Crystal  Space group  Case  Method  Result
Ba₂OTe  P4/nmm, No. 129  -1% isotropic strain within the (001) plane  GAM  onset of strong absorption (10 per μm) 2.768 eV; reflectance at 589 nm 21.73 %; refractive index at 589 nm 2.745; extinction coefficient at 589 nm 0.056; refractive index at 193 nm 1.208; extinction coefficient at 193 nm 1.616
AgCu₂AsS₄  Pmn2₁, No. 31  -  DFT (PBEsol)  energy of formation -0.19 eV per atom